Computed values

Q: What does vdW-DF3-opt1 give for a neutral vacancy on the antimony sublattice (V_Sb) (next to 4 In) in monoclinic indium gallium antimonide In5GaSb6 (P2, no. 3) (calculated in a cell of 24 atoms)?
A: The computed gap between the highest occupied and lowest unoccupied levels is 0.000 eV.

Task: estimate the DD-r²SCANH result for an arsenic-for-sulfur substitution (As_S) in tetragonal MgS (magnesium monosulfide) (P42/mnm, no. 136) (1/16 substitution).
Answer: computed gap between the highest occupied and lowest unoccupied levels 2.657 eV, net spin magnetic moment per cell 1 Bohr magnetons and highest spin magnetic moment among all atomic sites 0.361 Bohr magnetons

Task: estimate the GGA-PBEsol result for an indium-for-tin substitution (In_Sn) in monoclinic ordered Sn0.25Ge0.75Se0.25Te0.75 (Pm, no. 6) (1/4 substitution).
Answer: computed gap between the highest occupied and lowest unoccupied levels 0.000 eV

Q: What does LDA give for monoclinic P2Se (P21/m, no. 11)?
A: The computed gap between the highest occupied and lowest unoccupied levels is 0.179 eV.

Q: What does HSE give for a neutral hydrogen interstitial defect (H_i) in orthorhombic gallium aluminum antimonide Ga5AlSb6 (Pmm2, no. 25) (calculated in a cell of 24 atoms)?
A: The computed gap between the highest occupied and lowest unoccupied levels is 0.000 eV.

Task: estimate the MVS result for a zinc-for-indium substitution (Zn_In) (site 2 of 4) in tetragonal In7P5As2 (I-4m2, no. 119) (1/14 substitution).
Answer: computed gap between the highest occupied and lowest unoccupied levels 0.000 eV

Q: What does GGA-PBEsol give for a neutral O vacancy (next to 1 Au and 2 Mn) in MnAuO3 (P21/m) (30-atom cell) (remark: not the ground state; doubtful: it relaxed to a cell whose proportions differ from the given one's by over 8%)?
A: The computed gap between the highest occupied and lowest unoccupied levels is 0.000 eV.

Task: estimate the r²SCAN result for a lead-for-silver substitution (Pb_Ag) in tetragonal silver mercury aluminum telluride AgHg2AlTe4 (I-42m, no. 121) (1/4 substitution).
Answer: computed gap between the highest occupied and lowest unoccupied levels 0.000 eV

Task: estimate the B3PW91 result for triclinic lead tin sulfide PbSnS2 (P1, no. 1) (remark: doubtful).
Answer: computed gap between the highest occupied and lowest unoccupied levels 0.093 eV

Q: What does rVV10 give for a rhodium-for-germanium substitution (Rh_Ge) in rhombohedral GeSb2Te4 (GST-124) (R3m, no. 160) (1/7 substitution)?
A: The computed gap between the highest occupied and lowest unoccupied levels is 0.000 eV.

Task: estimate the HSE result for a neutral Ge vacancy (site 3 of 5) in Ge15Si (Fmm2) (32-atom cell).
Answer: computed gap between the highest occupied and lowest unoccupied levels 0.000 eV

Task: estimate the GGA-PBEsol result for MnSb4Se7 (C2/m) (remark: not the ground state).
Answer: computed gap between the highest occupied and lowest unoccupied levels 0.000 eV